First-principles data

MgZrGa2 in P4/mmm by SOGGA => density of states within about 0.4 eV of the Fermi level 0.333 states/eV per atom